Calculations on Sr on Hf's site next to Zr on Hf's site in monoclinic HfO2 (space group P21/c) (charge -1, spin 1/2, about C1 symmetry, nucleus: Zr with 7 O at 1.94 to 2.29 Å, part of the defect, 3.84 Å from the atom with the most spin) with PBEsol on HSE06 geometries yield a quadrupole interaction constant eQV_zz/h for zirconium-91 of 36.6 MHz and a net spin within the atom's Voronoi cell of 0.000 electrons.
With rev-vdW-DF2//r2SCAN+rVV10, we obtain for the reaction CH3* + H* → CH4(g) (recombinative desorption) at facing atoms of two dimer rows (Ge-CH3 and Sn-H) on otherwise bare Ge(001)-(2×1) (2.56 nm² cell) (remark: r2SCAN+rVV10 missed its lab check on barriers) an activation barrier of 1.58 eV and a barrier for the back reaction of the adsorbed products of 1.77 eV.
Calculations on the saddle point of the gas-phase HfI4 + (CH3)2NNH2 → Hf(CH3N(CH3)NH)I3 + HI protolysis step (singlet path, step 2 of 2) with ωB97X-D3(BJ) yield a magnitude of ν_imag of 552 1/cm and a Hirshfeld fragment charge (first reactant) of -0.27 e.
Calculations on O3 adsorbed on α-cristobalite SiO2(101) with 4.9 OCH3 per nm² (coverage 0.61 per nm², intact) with r2SCAN+rVV10 (remark: not checked against measurements; at best metastable, as a reacted form is lower in r2SCAN+rVV10) yield an adsorption energy E_ads (negative = exothermic) of -0.27 eV.